a collision-limit estimate on CCSD(T)//PBE0-D3(BJ) predicts that the gas-phase reaction VMeCl3 → VCl3 + Me (remark: not checked against measurements; the program warned about an electronic state) has a log10 of an upper bound on the high-pressure rate constant in s⁻¹ at 200 °C of -2.2, a log10 of an upper bound on the high-pressure rate constant in s⁻¹ at 300 °C of 1.2 and a log10 of an upper bound on the high-pressure rate constant in s⁻¹ at 400 °C of 3.7.
DFT-HSE06 predicts that a Mn interstitial in macedonite (PbTiO3) (remark: a lower state may be missing; this method missed its lab check on levels) has a PL FWHM (300 K, hole capture, initial charge +2) of 0.45 eV.
DFT (LDA) gives Pca2₁ HfO2 with 6.25% La on cation sites, compensated by vacancies on 1.56% of O sites (coherent with the (001) plane of the polar phase at -1% biaxial strain, in its own most stable orientation, one SQS supercell (Hf30La2O63)) (remark: not checked against measurements) a short lattice constant of the pseudocubic cell of 4.953 Å, an intermediate-length cell edge in the pseudocubic setting of 5.079 Å and a length of the longest pseudocubic cell edge of 5.159 Å.
PBEsol ΔSCF on r2SCAN+rVV10 geometries predicts that an O atom (in C3H7AlO; bonded to C and Al, and to Hf of the surface) of the adsorbed product of the step O-H* + O-AlMe(OiPr)* → (O)2Al(OiPr)* + CH4 (earlier: AlMe2(OiPr) monomer binds at O-H and loses Me as CH4) on (-111)-oriented monoclinic HfO2 after surface hydroxylation (2.3 × 10¹⁴ terminal and 2.3 × 10¹⁴ bridging OH groups/cm²) (areal coverage of 0.76 per square nanometer) (remark: not checked against measurements; the product may have lower forms) has an O 1s CLS vs. the central O of C–O–Al in gaseous Me2AlOiPr of -0.16 eV.